DFT results

formula; symmetry; theory; ΔE_f [eV atom⁻¹]
NbPd3; P63/mmc; PET-OMat-S (machine-learned potential); -0.40